DFT results

| Crystal | Symmetry | Theory | Volume [Å³/atom] |
|---|---|---|---|
| tetragonal Hg2BeTe3 | I4/mmm | MACE-MPA-0 (machine-learned potential) | 26.7 |